[PET-MAD-S 1.6 (machine-learned potential)] tetragonal F2HfTe (P4/mmm, #123), under biaxial strain of +2% in the (001) plane: lowest Γ-point phonon frequency excluding acoustic modes (imaginary reported as negative) = 39.17 cm⁻¹